Simulation summary

Na2PHS4 (Pmn21) by r²SCAN+rVV10 → energy above the hull (EAH) 62 meV per atom, cohesion energy 3.29 eV per atom, D_calc 1.88 g/cm³
rhombohedral HoAl3 (R-3m, No. 166) by r²SCAN → formation energy -0.47 eV per atom
Ni3Pd2In8 (Cmmm) by r²SCAN → mean atomic volume 19.1 Å3/atom
monoclinic Sr2Ir2Ga3 (C2/m, No. 12) by r²SCAN → number of 5d electrons per iridium atom in filled states 8.3, Ir 5d-band center vs. EF (occupied states) -2.48 eV, number of 4s electrons per gallium atom in filled states 1.3, Ga 4s-band center vs. EF (occupied states) -6.63 eV, number of 4p electrons per gallium atom in filled states 2.3, Ga 4p-band center vs. EF (occupied states) -3.10 eV
monoclinic Sr2Au2Zn3 (C2/m, No. 12) by r²SCAN → resistivity–mean free path product along the worst axis 21.6 ×10⁻¹⁶ Ω m²
Ba6PN2F3 (C2/m) by r²SCAN+rVV10 → compression modulus 43 GPa
hexagonal FeNi6Pd (P-6m2, No. 187) by r²SCAN → CIELAB lightness L* 86, colour parameter a* -1, CIELAB b* (+ yellow, − blue) 2, C* 2
tetragonal yttrium oxyfluoride (P4/nmm, No. 129) by r²SCAN → conduction-band effective mass 0.94 m_e